First-principles data

Ag2Pt2ScY (Pm, #6) was studied in r2SCAN, where its density of electronic states g(E) within roughly 0.4 eV on either side of the Fermi level equals 0.470 states/eV per atom and its ΔE_mix vs. Cmcm YPtAg and Cmcm ScPtAg equals 19.43 meV per atom.

Within BLYP, a neutral Va_Al center in SnAlMn4C2 (P-6m2, #187) (calculated in a cell of 32 atoms) (remark: not the ground state) is found to have a density of electronic states g(E) within roughly 0.4 eV on either side of the Fermi level of 0.671 states/eV per atom, a spin polarization ratio near the Fermi energy of -37.04 % and a maximum local spin moment of 2.481 Bohr magnetons.

Pt3Ti2S5Se5 (P3m1, #156) was studied in rVV10, where its density of electronic states g(E) within roughly 0.4 eV on either side of the Fermi level equals 0.339 states/eV per atom.

Within LDA, Mg substituting for Ni in Ni3N (P6322) (1 in 18) is found to have a density of electronic states g(E) within roughly 0.4 eV on either side of the Fermi level of 0.613 states/eV per atom.

NbVMo6 (Amm2) was studied in HSE06, where its density of electronic states g(E) within roughly 0.4 eV on either side of the Fermi level equals 0.400 states/eV per atom.

Within r2SCAN, SrIrCoO6 (P312) is found to have a density of electronic states g(E) within roughly 0.4 eV on either side of the Fermi level of 0.590 states/eV per atom.

Within PBEsol, a vanadium dopant on a Mo site in CrMoNbTa (F-43m, #216) (on 1 of 8 sublattice sites) is found to have a density of electronic states g(E) within roughly 0.4 eV on either side of the Fermi level of 0.945 states/eV per atom.

A neutral Va_Ti center (site 1 of 2) in Ta3Ti3Si4 (C2, #5) (calculated in a cell of 30 atoms) was studied in HSE06, where its density of electronic states g(E) within roughly 0.4 eV on either side of the Fermi level equals 0.345 states/eV per atom.

A neutral Va_Y center in Rh4YSi2 (P42/mnm, #136) (calculated in a cell of 28 atoms) was studied in PBEsol, where its density of electronic states g(E) within roughly 0.4 eV on either side of the Fermi level equals 0.736 states/eV per atom.

Hf2TaMoSi2 (Pmc21) was studied in vdW-DF-cx, where its density of electronic states g(E) within roughly 0.4 eV on either side of the Fermi level equals 0.304 states/eV per atom.

Sc6GeSe2S3 (C2/m, #12) was studied in HSE06, where its density of electronic states g(E) within roughly 0.4 eV on either side of the Fermi level equals 0.360 states/eV per atom.

Sn7Fe5 (I4mm, #107) was studied in rMS-RPBEl, where its density of electronic states g(E) within roughly 0.4 eV on either side of the Fermi level equals 0.614 states/eV per atom, its spin polarization ratio near the Fermi energy equals -18.55 % and its maximum local spin moment equals 2.447 Bohr magnetons.

Within MS1, a Sn_Ga center in GaMg (P-1, #2) (on 1 of 16 sublattice sites) is found to have a density of electronic states g(E) within roughly 0.4 eV on either side of the Fermi level of 0.306 states/eV per atom.

Re substituting for Cu in B2 PdCu (Pm-3m) (1 in 16) was studied in r2SCAN+SOC, where its density of electronic states g(E) within roughly 0.4 eV on either side of the Fermi level equals 0.515 states/eV per atom.

Within BLYP, a Hf_Ta center (next to 2 Nb, 2 Ta and 4 W) in W5NbTa2 (P2/m, #10) (Hf doping level: 25%) is found to have a density of electronic states g(E) within roughly 0.4 eV on either side of the Fermi level of 0.655 states/eV per atom.

Within r2SCAN, a neutral N vacancy (next to 3 Hf and 3 Zr) in HfZr3Sn2N2 (P3m1) (32-atom cell) is found to have a density of electronic states g(E) within roughly 0.4 eV on either side of the Fermi level of 0.469 states/eV per atom.

Within r2SCAN, AlGa4Co (I4/mcm, #140) is found to have a density of electronic states g(E) within roughly 0.4 eV on either side of the Fermi level of 0.369 states/eV per atom.

GaZn3Ni3 (R-3m, #166) was studied in vdW-DF3-opt1, where its density of electronic states g(E) within roughly 0.4 eV on either side of the Fermi level equals 0.416 states/eV per atom.

Ni7RhYMg3 (R3m, #160) was studied in r2SCAN, where its density of electronic states g(E) within roughly 0.4 eV on either side of the Fermi level equals 0.875 states/eV per atom.

Within HISS, RhV2C (P63/mmc, #194) is found to have a density of electronic states g(E) within roughly 0.4 eV on either side of the Fermi level of 0.501 states/eV per atom.

Within rev-vdW-DF2, TiWN2 (P3m1) is found to have a density of electronic states g(E) within roughly 0.4 eV on either side of the Fermi level of 0.577 states/eV per atom.

Within HSE06, PbScBa2O6 (Fm-3m, #225) is found to have a density of electronic states g(E) within roughly 0.4 eV on either side of the Fermi level of 0.643 states/eV per atom.

Within mBEEF, a Li_Mg center in IrMgBa2O6 (Fm-3m, #225) (on 1 of 4 sublattice sites) (remark: not the ground state) is found to have a density of electronic states g(E) within roughly 0.4 eV on either side of the Fermi level of 0.406 states/eV per atom, a spin polarization ratio near the Fermi energy of 34.34 % and a maximum local spin moment of 1.204 Bohr magnetons.

A Pb_Ca center in Sc2YCaSe4 (P2/m, #10) (on 1 of 4 sublattice sites) was studied in r2SCAN, where its density of electronic states g(E) within roughly 0.4 eV on either side of the Fermi level equals 0.535 states/eV per atom.